Calculated properties

Compound  Space group  Case  Theory  Remark  Result
β-Ga2O3  #12  nitrogen replacing oxygen, 3-fold O site (2 tetrahedral Ga neighbors), q = 0, 1 unpaired e⁻, defect density 1e20 cm^-3  r2SCAN + T-matrix and Boltzmann transport  this method missed its lab check; leaves out scattering by the defect's spin or reorientation; the longest shear waves are probably too slow  mean phonon-defect scattering rate τ⁻¹ at a frequency of 1 THz 0.024 ns⁻¹
3C-SiC  F-43m  interstitial Fe, charge +2, no free-carrier scattering, 1e20 defects/cm³  r2SCAN + T-matrix and Boltzmann transport  this method missed its lab check on dopants that give free carriers; the defect's scattering is probably a little low  mean phonon-defect scattering rate τ⁻¹ at a frequency of 2 THz 0.31 ns⁻¹; mean phonon-defect scattering rate τ⁻¹ at a frequency of 3 THz 1.8 ns⁻¹; mean phonon-defect scattering rate τ⁻¹ at a frequency of 4 THz 6.5 ns⁻¹; mean phonon-defect scattering rate τ⁻¹ at a frequency of 6 THz 37 ns⁻¹; mean phonon-defect scattering rate τ⁻¹ at a frequency of 8 THz 100 ns⁻¹; mean phonon-defect scattering rate τ⁻¹ at a frequency of 12 THz 130 ns⁻¹
wurtzite AlN  P63mc  interstitial O, neutral, 1e20 defects/cm³  PBEsol (partly with r2SCAN force constants) + T-matrix and Boltzmann transport  the same calculation in r2SCAN missed its lab check  mean phonon-defect scattering rate τ⁻¹ at a frequency of 2 THz 0.53 ns⁻¹; mean phonon-defect scattering rate τ⁻¹ at a frequency of 3 THz 3.5 ns⁻¹; mean phonon-defect scattering rate τ⁻¹ at a frequency of 4 THz 23 ns⁻¹; mean phonon-defect scattering rate τ⁻¹ at a frequency of 6 THz 110 ns⁻¹; mean phonon-defect scattering rate τ⁻¹ at a frequency of 8 THz 91 ns⁻¹; mean phonon-defect scattering rate τ⁻¹ at a frequency of 12 THz 52 ns⁻¹
zinc-blende GeSi  -  palladium replacing silicon, ordered approximant, 1×10²⁶ neutral defects/m³  r2SCAN + T-matrix and Boltzmann transport  this method missed its lab check; rough, as its electronic state depends on the k-points; the real, disordered material conducts heat much less well; rough, as an atom is too loosely held to be harmonic  mean phonon-defect scattering rate τ⁻¹ at a frequency of 0.5 THz 48 ns⁻¹; mean phonon-defect scattering rate τ⁻¹ at a frequency of 1 THz 14 ns⁻¹; mean phonon-defect scattering rate τ⁻¹ at a frequency of 1.5 THz 55 ns⁻¹; mean phonon-defect scattering rate τ⁻¹ at a frequency of 2 THz 190 ns⁻¹; mean phonon-defect scattering rate τ⁻¹ at a frequency of 3 THz 110 ns⁻¹; mean phonon-defect scattering rate τ⁻¹ at a frequency of 4 THz 96 ns⁻¹
GaInZnO4  #160  magnesium replacing indium, ordered cell, defect charge +1, defect density 1e20 cm⁻³, scattering by free carriers not included  PBEsol (partly with r2SCAN force constants) + T-matrix and Boltzmann transport  the same calculation in r2SCAN missed its lab check on dopants that give free carriers; the defect's scattering is probably a little low; the real, disordered material conducts heat much less well  mean phonon-defect scattering rate τ⁻¹ at a frequency of 0.5 THz 0.11 ns⁻¹; mean phonon-defect scattering rate τ⁻¹ at a frequency of 1 THz 1.8 ns⁻¹; mean phonon-defect scattering rate τ⁻¹ at a frequency of 1.5 THz 12 ns⁻¹; mean phonon-defect scattering rate τ⁻¹ at a frequency of 2 THz 34 ns⁻¹; mean phonon-defect scattering rate τ⁻¹ at a frequency of 3 THz 69 ns⁻¹; mean phonon-defect scattering rate τ⁻¹ at a frequency of 4 THz 83 ns⁻¹